Cs2K2Mg4SbAs3 (space group I4mm), +1.5% equibiaxial strain in (001), other strain components zero by r2SCAN → elastic strain energy 2.786 meV/atom, average in-plane stress (σxx + σyy)/2 (tensile > 0) 0.931 GPa